DFT results

Task: estimate the r²SCAN result for orthorhombic TiMoSi2 (Pbam, No. 55).
Answer: volume 15 Å³ per atom

Q: What does r²SCAN give for NiB8 (P-1)?
A: The volume is 7 Å³ per atom.